Computed values

Rb3BaH5 (P-3m1)
functional: r²SCAN
D_calc: 3.03 g cm⁻³
energy relative to competing phases: 13 meV per atom
cohesive energy E_c: 2.14 eV/atom

rock-salt LaN (Fm-3m)
functional: r²SCAN
D_calc: 6.80 g cm⁻³
cohesive energy E_c: 5.88 eV/atom
experimental value: density = 6.85 g/cm³ (cubic, theoretical density), cohesive energy = 6.244 eV per atom (heats of formation)

Pt2Al (Fm-3m)
functional: r2SCAN+rVV10
D_calc: 14.53 g cm⁻³
cohesive energy E_c: 6.16 eV/atom
N(E_F): 0.32 per eV per atom

Sc3BBi (Pm-3m)
functional: r2SCAN+rVV10
D_calc: 5.82 g cm⁻³
energy relative to competing phases: 20 meV per atom
cohesive energy E_c: 4.96 eV/atom
N(E_F): 0.55 per eV per atom

NbRh5 (P-62m)
functional: PBE
D_calc: 11.53 g cm⁻³
energy relative to competing phases: 40 meV per atom
cohesive energy E_c: 6.25 eV/atom
N(E_F): 1.27 per eV per atom

BaCCl (C2/m)
functional: r²SCAN
D_calc: 3.68 g cm⁻³
energy relative to competing phases: 57 meV per atom
cohesive energy E_c: 5.16 eV/atom

thorium monosilicide (Cmcm)
functional: PBE
D_calc: 8.87 g cm⁻³
cohesive energy E_c: 6.10 eV/atom
N(E_F): 0.68 per eV per atom
experimental value: ThSi (Pnma): density = 8.962 g/cm³ (X-ray)

LaY2Pt (Pnma)
functional: r²SCAN
D_calc: 7.15 g cm⁻³
energy relative to competing phases: 23 meV per atom
cohesive energy E_c: 5.19 eV/atom
N(E_F): 0.80 per eV per atom

ScNiAl2 (Cmcm)
functional: r²SCAN
D_calc: 4.15 g cm⁻³
energy relative to competing phases: -51 meV per atom
cohesive energy E_c: 4.65 eV/atom
N(E_F): 0.40 per eV per atom

LaPdCu4 (F-43m)
functional: r²SCAN
D_calc: 9.00 g cm⁻³
energy relative to competing phases: 56 meV per atom
cohesive energy E_c: 4.20 eV/atom
N(E_F): 0.64 per eV per atom

fluorite-type lutetium dihydride
functional: PBE
D_calc: 9.30 g cm⁻³
energy relative to competing phases: -25 meV per atom
cohesive energy E_c: 3.56 eV/atom
N(E_F): 0.20 per eV per atom
experimental value: density = 9.22 g/cm³ (fluorite)

BaOsF6 (R-3)
functional: r²SCAN
D_calc: 6.39 g cm⁻³
energy relative to competing phases: -23 meV per atom
cohesive energy E_c: 4.76 eV/atom

NiPtAl2 (Fm-3m)
functional: r²SCAN
D_calc: 9.71 g cm⁻³
energy relative to competing phases: 40 meV per atom
cohesive energy E_c: 5.23 eV/atom
N(E_F): 0.37 per eV per atom

LuScV2O8 (I-4m2)
functional: r²SCAN
D_calc: 5.09 g cm⁻³
energy relative to competing phases: 8 meV per atom
cohesive energy E_c: 6.55 eV/atom

NdScTe3 (Cmcm)
functional: LDA
D_calc: 6.68 g cm⁻³
N(E_F): 0.09 per eV per atom

brucite Mg(OH)2 (P-3m1)
functional: r²SCAN
D_calc: 2.42 g cm⁻³
energy relative to competing phases: -20 meV per atom
cohesive energy E_c: 4.28 eV/atom
experimental value: density = 2.368 g/cm³ (brucite, at STP), cohesive energy = 2005.9 kJ/mol (298.15 K, atomisation enthalpy at 298 K)

BaSrAgGe2 (Cmcm)
functional: PBE
D_calc: 5.40 g cm⁻³
energy relative to competing phases: 43 meV per atom
cohesive energy E_c: 3.18 eV/atom
N(E_F): 0.41 per eV per atom

Er2Ru2Sn (Cmmm)
functional: r²SCAN
D_calc: 9.87 g cm⁻³
energy relative to competing phases: 87 meV per atom
N(E_F): 0.58 per eV per atom

K2VO2(PO4) (Pc)
functional: r²SCAN
D_calc: 2.77 g cm⁻³
energy relative to competing phases: 33 meV per atom
cohesive energy E_c: 5.16 eV/atom

NpCu2As2 (P-3m1)
functional: r²SCAN
D_calc: 9.01 g cm⁻³
cohesive energy E_c: 4.21 eV/atom
N(E_F): 0.49 per eV per atom

NiTh2N3 (Immm)
functional: r²SCAN
D_calc: 10.98 g cm⁻³
energy relative to competing phases: -5 meV per atom
cohesive energy E_c: 6.59 eV/atom
N(E_F): 0.23 per eV per atom

RaTh2Au2Si4 (P-6m2)
functional: PBE
D_calc: 9.27 g cm⁻³
cohesive energy E_c: 4.92 eV/atom
N(E_F): 0.30 per eV per atom

potassium magnesium trichloride (Pnma)
functional: r2SCAN+rVV10
D_calc: 2.27 g cm⁻³
energy relative to competing phases: 23 meV per atom
cohesive energy E_c: 3.60 eV/atom
experimental value: density = 2.34 g/cm³ (orthorhombic perovskite, single crystal, direct density measurement)

ordered NbSe0.5S1.5 (Pm)
functional: r2SCAN+rVV10
D_calc: 4.87 g cm⁻³
energy relative to competing phases: 11 meV per atom
cohesive energy E_c: 5.39 eV/atom